Relaxed structures from a DFT study of interstitial Cl in InAl3P4 (P-43m)

They can include metastable forms and reference structures, such as a clean host or a free molecule. Learned potentials proposed many of the starting structures, and made any amorphous part.

A periodic cell (Al18ClIn6P24, charge -1), relaxed in HSE06 with forces of up to 0.11 eV/Å left:
49
Lattice="-5.5794 -5.5794 5.5794 -5.5794 5.5794 5.5794 -5.5794 0 -11.1589" pbc="T T T"
P -7.09 1.44 -7.075
Al -8.37 -2.82 -5.552
In -5.566 0.036 -5.649
Al -8.386 2.748 -5.594
P -9.9 -4.147 -4.156
P -9.742 1.453 -4.15
P -7.046 -1.292 -4.15
Al -11.25 -2.803 -2.829
Al -5.642 -2.82 -2.824
Al -2.816 -0.029 -2.814
Al -8.378 0.059 -2.808
Al -5.603 2.747 -2.813
Al -11.186 2.782 -2.832
P -9.63 -1.561 -1.568
P -12.607 1.413 -1.566
P -4.141 -1.485 -1.481
P -9.711 4.098 -1.48
P -7.034 1.451 -1.442
P -7.048 -4.144 -1.3
In -11.064 -0.118 -0.123
In -5.589 -0.036 -0.02
Al -8.363 2.778 -0.005
Al -8.371 -2.799 0.053
P -12.603 -1.561 1.406
Cl -12.607 1.415 1.414
P -9.62 1.409 1.423
P -4.149 1.443 1.43
P -9.718 -4.14 1.453
P -7.033 -1.456 1.474
P -7.041 4.092 1.469
Al -5.588 -2.805 2.777
Al -13.959 0.024 2.757
Al -8.345 0.004 2.791
Al -2.824 -0.023 2.755
Al -5.589 2.766 2.794
P -7.078 -4.134 4.072
P -9.729 -1.462 4.09
P -4.13 -1.481 4.105
P -7.029 1.438 4.145
P -4.129 4.112 4.106
Al -8.408 -2.809 5.535
In -5.661 5.541 5.517
In -11.154 -0.043 5.619
In -5.581 -0.043 5.572
Al -8.397 2.77 5.563
P -7.092 -1.471 6.987
P -9.718 1.444 7.027
P -7.076 4.103 7.004
Al -8.383 -0.006 8.323

A periodic cell (Al18ClIn6P24, net moment 1 μB), relaxed in HSE06:
49
Lattice="-5.5794 -5.5794 5.5794 -5.5794 5.5794 5.5794 -5.5794 0 -11.1589" pbc="T T T"
P -7.008 1.506 -7.079
Al -8.331 -2.607 -5.732
In -5.569 -0.023 -5.645
Al -8.354 2.786 -5.579
P -10.364 -3.32 -4.92
P -7.02 -1.448 -4.133
P -9.678 1.455 -4.135
P -12.55 4.164 -4.134
Cl -9.782 -5.076 -3.174
Al -11.296 -2.595 -2.882
Al -2.83 -0.024 -2.86
Al -8.356 0 -2.797
Al -5.518 2.717 -2.798
Al -11.094 2.79 -2.779
P -9.716 -1.459 -1.499
P -4.11 -1.473 -1.473
P -7.003 1.424 -1.454
P -6.969 -4.145 -1.398
P -15.253 -1.412 -1.434
P -12.592 1.491 -1.447
P -9.641 3.864 -1.21
Al -8.385 -2.801 -0.028
In -11.143 0.003 0
In -5.542 -0.015 -0.01
Al -8.286 2.61 0.166
P -9.704 -4.163 1.39
P -7.06 -1.429 1.412
P -4.123 1.517 1.399
P -12.523 -1.54 1.454
P -9.705 1.362 1.546
P -6.991 4.109 1.478
Al -2.748 0.112 2.683
Al -5.614 -2.715 2.771
Al -8.348 -0.034 2.838
Al -11.151 2.765 2.784
Al -5.539 2.808 2.814
Al -13.613 -0.431 3.205
P -7.16 -4.072 3.98
P -4.108 -1.293 3.975
P -9.721 -1.459 4.125
P -7.024 1.481 4.118
In -5.707 -5.532 5.397
Al -8.373 -2.743 5.55
In -11.087 0.008 5.647
In -5.566 0.024 5.559
Al -8.331 2.824 5.586
P -7.183 -1.269 7.003
P -9.718 1.556 7.051
Al -8.433 0.124 8.395

A periodic cell (Al18ClIn6P24, charge +3), relaxed in DD-RSH-CAM:
49
Lattice="-5.5794 -5.5794 5.5794 -5.5794 5.5794 5.5794 -5.5794 0 -11.1589" pbc="T T T"
P -7.722 -0.993 -7.748
P -9.704 -1.657 -7.019
Cl -6.923 2.099 -6.927
Al -8.377 -2.901 -5.493
In -5.439 -0.258 -5.447
Al -8.553 3.161 -5.321
P -9.584 1.418 -4.175
P -7.093 -1.484 -4.079
P -12.576 3.914 -4.148
P -9.766 -4.153 -4.028
Al -10.893 -2.416 -2.973
Al -5.56 -2.754 -2.763
Al -13.935 0.07 -2.786
Al -2.867 0.1 -2.82
Al -11.066 2.673 -2.804
Al -8.24 0.089 -2.745
P -4.1 -1.405 -1.465
P -12.605 1.473 -1.45
P -9.656 4.095 -1.524
P -7.018 -4.041 -1.423
P -9.609 -1.303 -1.416
P -6.953 1.523 -1.405
Al -8.346 -2.736 0.002
In -5.553 -0.015 0.017
In -11.126 0.092 0.023
In -0.123 0.09 0.045
Al -8.341 2.824 0.007
P -4.29 1.84 1.291
P -9.781 -4.046 1.383
P -7.117 4.256 1.435
P -7.032 -1.414 1.473
P -12.574 -1.302 1.533
P -9.684 1.544 1.456
Al -5.624 -2.845 2.71
Al -8.356 0.084 2.738
Al -11.157 -2.735 2.795
Al -2.815 1.04 2.767
Al -5.711 3 2.809
Al -13.919 0.089 2.887
P -9.709 -1.334 4.035
P -7.098 -4.069 4.112
P -7.016 1.512 4.079
Al -8.347 -2.587 5.448
In -5.505 0.085 5.464
Al -8.438 2.74 5.522
In -11.171 0.023 5.553
P -7 -1.344 6.974
P -9.707 1.446 7.017
P -9.757 -1.341 9.731

A periodic cell (Al18ClIn6P24, charge +2, net moment 1 μB), relaxed in DD-RSH-CAM:
49
Lattice="-5.5794 -5.5794 5.5794 -5.5794 5.5794 5.5794 -5.5794 0 -11.1589" pbc="T T T"
P -7.07 1.43 -6.98
P -8.973 -3.422 -6.484
In -11.075 -0.104 -5.594
In -5.611 -0.021 -5.539
Al -8.394 2.744 -5.524
Al -8.887 -2.272 -4.517
P -12.517 4.162 -4.18
P -9.69 1.387 -4.096
P -6.927 -1.322 -3.812
Cl -9.913 -4.514 -3.549
Al -11.111 2.812 -2.852
Al -2.817 -0.02 -2.781
Al -5.592 2.782 -2.758
Al -11.316 -2.635 -2.607
Al -8.338 0.125 -2.603
P -12.623 1.417 -1.644
P -15.179 -1.53 -1.51
P -7.088 -4.137 -1.385
P -4.065 -1.485 -1.397
P -9.75 -1.392 -1.39
P -7.013 1.543 -1.32
P -9.755 3.994 -1.305
Al -8.458 -2.804 0.043
In -5.57 -0.037 0.002
In -11.253 0.078 0.082
Al -8.37 2.762 0.163
P -7.117 -1.437 1.4
P -4.13 1.434 1.447
P -9.748 -4.148 1.492
P -12.654 -1.472 1.483
P -9.738 1.432 1.55
P -7.016 4.121 1.533
Al -5.658 -2.801 2.625
Al -2.701 0.041 2.685
Al -8.374 -0.028 2.83
Al -5.565 2.736 2.804
Al -11.122 2.746 2.94
Al -13.841 -0.249 3.092
P -4.109 -1.491 3.848
P -7.066 -4.077 4.053
P -9.719 -1.472 4.13
P -6.975 1.382 4.145
In -5.621 5.494 5.273
Al -8.423 -2.843 5.543
In -11.163 -0.04 5.604
Al -8.294 2.752 5.586
P -7.028 -1.549 6.94
P -9.685 1.445 6.994
Al -8.359 -0.075 8.23

A periodic cell (Al18ClIn6P24, charge +1), relaxed in DD-RSH-CAM with forces of up to 0.11 eV/Å left:
49
Lattice="-5.5794 -5.5794 5.5794 -5.5794 5.5794 5.5794 -5.5794 0 -11.1589" pbc="T T T"
P -6.994 -1.411 -9.693
P -7.031 1.495 -7.08
Al -8.255 -2.652 -5.693
In -5.573 0.006 -5.623
Al -8.365 2.79 -5.581
P -10.169 -3.581 -4.663
P -7.005 -1.439 -4.116
P -9.676 1.458 -4.136
Cl -9.819 -5.095 -3.21
Al -2.826 -0.024 -2.857
Al -11.352 -2.546 -2.839
Al -8.352 0.013 -2.796
Al -5.515 2.723 -2.801
Al -11.093 2.794 -2.797
P -9.704 -1.465 -1.514
P -4.102 -1.464 -1.468
P -7.008 1.444 -1.461
P -12.573 1.475 -1.466
P -6.969 -4.114 -1.422
P -15.256 -1.414 -1.445
P -9.646 3.946 -1.275
In -0.21 0.002 -0.252
Al -8.385 -2.797 -0.028
In -11.108 0.012 -0.011
In -5.553 -0.008 -0.017
Al -8.29 2.666 0.124
P -9.69 -4.151 1.4
P -12.506 -1.536 1.423
P -7.067 -1.426 1.408
P -4.13 1.48 1.441
P -9.682 1.395 1.518
P -6.992 4.121 1.47
Al -5.627 -2.727 2.748
Al -8.35 -0.026 2.828
Al -2.794 0.05 2.753
Al -11.12 2.78 2.777
Al -5.551 2.805 2.807
Al -13.53 -0.409 3.175
P -7.18 -4.038 3.98
P -9.725 -1.454 4.118
P -4.145 -1.402 4.081
P -7.036 1.489 4.114
Al -8.418 -2.761 5.566
In -11.092 0.019 5.636
In -5.585 0.052 5.566
Al -8.336 2.826 5.586
P -7.19 -1.286 6.981
P -9.712 1.556 7.048
Al -8.433 0.115 8.386

A periodic cell (Al18ClIn6P24, charge -1), relaxed in DD-RSH-CAM with forces of up to 0.11 eV/Å left:
49
Lattice="-5.5794 -5.5794 5.5794 -5.5794 5.5794 5.5794 -5.5794 0 -11.1589" pbc="T T T"
P -7.093 1.441 -7.076
Al -8.367 -2.822 -5.55
In -5.566 0.035 -5.649
Al -8.386 2.748 -5.593
P -9.897 -4.144 -4.153
P -7.049 -1.294 -4.146
P -9.741 1.456 -4.148
Al -11.252 -2.803 -2.827
Al -2.816 -0.029 -2.813
Al -8.379 0.06 -2.807
Al -5.604 2.747 -2.812
Al -11.186 2.783 -2.832
P -9.629 -1.563 -1.569
P -12.608 1.414 -1.568
P -4.14 -1.49 -1.486
P -9.706 4.096 -1.485
P -7.036 1.453 -1.442
P -7.051 -4.14 -1.303
In -11.065 -0.116 -0.121
In -5.589 -0.038 -0.021
Al -8.363 2.779 -0.004
Al -8.372 -2.798 0.054
P -12.604 -1.562 1.408
Cl -12.604 1.412 1.411
P -9.618 1.411 1.424
P -4.148 1.445 1.431
P -9.717 -4.139 1.455
P -7.035 -1.458 1.477
P -7.043 4.091 1.471
Al -5.588 -2.805 2.778
Al -13.957 0.025 2.755
Al -8.345 0.005 2.791
Al -2.825 -0.023 2.755
Al -11.224 2.757 2.752
Al -5.589 2.766 2.795
P -7.08 -4.132 4.071
P -9.727 -1.463 4.087
P -4.125 -1.486 4.104
P -7.031 1.44 4.145
P -4.126 4.11 4.104
Al -8.409 -2.809 5.535
In -5.66 5.542 5.517
In -11.155 -0.043 5.617
In -5.579 -0.044 5.572
Al -8.397 2.771 5.563
P -7.095 -1.472 6.988
P -9.717 1.447 7.029
P -7.078 4.103 7.005
Al -8.384 -0.006 8.322

A periodic cell (Al18ClIn6P24, net moment 1 μB), relaxed in DD-RSH-CAM:
49
Lattice="-5.5794 -5.5794 5.5794 -5.5794 5.5794 5.5794 -5.5794 0 -11.1589" pbc="T T T"
P -7.011 1.509 -7.081
Al -8.329 -2.606 -5.731
In -5.568 -0.021 -5.648
Al -8.354 2.786 -5.578
P -10.363 -3.312 -4.917
P -7.02 -1.449 -4.131
P -9.676 1.455 -4.133
P -12.552 4.161 -4.131
Cl -9.786 -5.077 -3.177
Al -11.296 -2.594 -2.879
Al -2.828 -0.024 -2.859
Al -8.355 0 -2.797
Al -5.519 2.717 -2.799
Al -11.093 2.789 -2.78
P -9.712 -1.462 -1.501
P -4.107 -1.476 -1.475
P -7.004 1.426 -1.455
P -6.976 -4.144 -1.404
P -15.25 -1.414 -1.435
P -12.594 1.493 -1.45
P -9.64 3.861 -1.212
Al -8.385 -2.802 -0.028
In -11.142 0.004 -0.001
In -5.541 -0.015 -0.01
Al -8.287 2.61 0.166
P -9.702 -4.163 1.393
P -7.063 -1.43 1.414
P -4.122 1.52 1.401
P -12.525 -1.541 1.455
P -9.702 1.363 1.549
P -6.993 4.107 1.48
Al -2.748 0.112 2.683
Al -5.614 -2.715 2.771
Al -8.348 -0.034 2.84
Al -11.151 2.765 2.784
Al -5.539 2.809 2.815
Al -13.619 -0.43 3.2
P -7.159 -4.072 3.982
P -4.104 -1.296 3.972
P -9.72 -1.462 4.122
P -7.025 1.482 4.117
In -5.702 -5.532 5.403
Al -8.373 -2.743 5.55
In -11.089 0.01 5.645
In -5.565 0.021 5.559
Al -8.33 2.823 5.586
P -7.187 -1.271 7.006
P -9.717 1.559 7.053
Al -8.435 0.125 8.395

A periodic cell (Al18ClIn6P24, charge -1), relaxed in HSE06:
49
Lattice="-5.5794 -5.5794 5.5794 -5.5794 5.5794 5.5794 -5.5794 0 -11.1589" pbc="T T T"
P -7.13 1.414 -7
Al -8.366 -2.797 -5.628
In -11.142 -0.036 -5.551
Al -8.384 2.788 -5.574
In -5.666 -0.118 -5.472
P -9.695 -4.148 -4.285
P -12.595 -1.486 -4.099
P -9.698 1.452 -4.132
P -12.595 4.119 -4.1
P -7.092 -1.549 -4.024
P -4.135 1.411 -4.005
Al -11.096 -2.822 -2.755
Al -13.918 -0.024 -2.768
Al -8.36 0.05 -2.77
Al -11.141 2.747 -2.774
Al -2.771 -0.006 -2.739
Cl -9.712 -4.165 -1.413
P -4.076 -1.462 -1.404
P -9.7 -1.289 -1.423
P -12.597 1.44 -1.446
P -6.995 1.452 -1.436
P -9.705 4.001 -1.411
Al -8.371 -2.821 -0.026
In -5.584 -0.038 0.007
Al -8.342 2.744 0.021
In -11.178 0.031 0.071
P -4.133 1.437 1.435
P -12.613 -1.48 1.487
P -7.028 -1.483 1.473
P -9.659 1.439 1.488
P -7.021 4.117 1.476
Al -11.13 -2.788 2.836
Al -5.568 -2.806 2.801
Al -13.94 0.026 2.824
Al -8.335 -0.018 2.817
Al -2.817 0.001 2.787
Al -11.069 2.776 2.83
Al -5.575 2.761 2.79
P -7.013 -4.137 4.136
P -4.129 -1.453 4.113
P -4.12 4.098 4.101
P -9.653 -1.469 4.157
P -12.414 1.429 4.163
P -7.007 1.431 4.159
In -5.582 5.532 5.537
Al -8.341 -2.812 5.597
In -11.075 -0.04 5.636
Al -8.337 2.768 5.619
P -9.665 1.439 7.081

A periodic cell (Al18ClIn6P24, charge -1), relaxed in DD-RSH-CAM:
49
Lattice="-5.5794 -5.5794 5.5794 -5.5794 5.5794 5.5794 -5.5794 0 -11.1589" pbc="T T T"
P -7.132 1.417 -7.003
Al -8.365 -2.796 -5.63
In -11.142 -0.037 -5.551
Al -8.384 2.789 -5.574
In -5.665 -0.117 -5.473
P -9.691 -4.144 -4.282
P -12.596 -1.49 -4.095
P -9.696 1.454 -4.13
P -12.597 4.117 -4.096
P -7.093 -1.551 -4.023
P -4.132 1.414 -4.003
Al -11.093 -2.824 -2.752
Al -13.918 -0.025 -2.768
Al -8.359 0.051 -2.771
Al -11.141 2.747 -2.773
Al -2.772 -0.005 -2.738
Cl -9.714 -4.167 -1.41
P -4.072 -1.466 -1.407
P -9.697 -1.292 -1.427
P -12.599 1.441 -1.449
P -6.998 1.454 -1.438
P -9.702 3.999 -1.415
Al -8.373 -2.822 -0.03
In -5.584 -0.04 0.006
Al -8.342 2.744 0.02
In -11.178 0.03 0.071
P -4.132 1.439 1.438
P -12.617 -1.481 1.491
P -7.032 -1.486 1.473
P -9.656 1.441 1.49
P -7.025 4.116 1.478
Al -11.13 -2.787 2.837
Al -5.569 -2.806 2.801
Al -13.942 0.029 2.826
Al -8.335 -0.019 2.817
Al -2.817 0.002 2.788
Al -11.068 2.777 2.829
Al -5.576 2.762 2.79
P -7.015 -4.134 4.135
P -4.126 -1.457 4.108
P -4.117 4.096 4.099
P -9.651 -1.472 4.155
P -12.417 1.433 4.159
P -7.009 1.433 4.157
In -5.581 5.532 5.538
Al -8.341 -2.812 5.598
In -11.077 -0.04 5.636
Al -8.336 2.767 5.619
P -9.663 1.441 7.084

A periodic cell (Al18ClIn6P24, atomic moments summing to 0.5 μB), relaxed in r2SCAN with forces of up to 0.11 eV/Å left:
49
Lattice="-5.5794 -5.5794 5.5794 -5.5794 5.5794 5.5794 -5.5794 0 -11.1589" pbc="T T T"
In -5.585 0.009 -11.126
Al -8.367 0.007 -8.366
P -9.682 -1.459 -7.022
P -7.05 1.489 -7.04
Al -8.347 -2.788 -5.56
In -11.161 -0.042 -5.557
In -5.562 0.074 -5.622
Al -8.377 2.801 -5.557
P -7.019 -1.374 -4.169
P -9.692 -4.104 -4.088
P -9.72 1.44 -4.126
Al -11.167 -2.772 -2.775
Al -8.367 0.022 -2.784
Al -2.74 0.074 -2.781
Al -11.249 2.702 -2.807
P -4.06 -1.368 -1.46
P -6.999 1.458 -1.499
P -9.857 3.996 -1.455
P -9.709 -1.43 -1.448
P -12.676 1.415 -1.448
P -7.839 -4.764 -0.675
Al -8.252 2.845 -0.122
In -11.161 0.04 0.018
In -5.598 0.018 -0.01
Al -8.51 -2.724 0.137
P -9.475 1.485 1.24
P -1.482 -1.469 1.459
P -12.653 -1.416 1.477
P -7.042 -1.424 1.466
P -4.129 1.452 1.458
P -9.8 -4.089 1.57
P -7.05 4.026 1.581
Al -10.745 3.118 2.376
Al -5.582 -2.755 2.798
Al -11.204 -2.724 2.833
Al -8.367 0.048 2.792
Al -14.127 -0.109 2.854
Al -5.581 2.722 2.859
Cl -11.691 1.364 3.155
P -7.01 -4.077 4.147
P -9.73 -1.395 4.147
P -7.042 1.426 4.18
P -4.154 4.112 4.152
Al -8.392 -2.767 5.578
Al -8.382 2.793 5.567
In -11.187 -0.091 5.753
P -9.725 1.483 7.044
P -7.061 -1.459 7.056
Al -8.421 -0.021 8.377
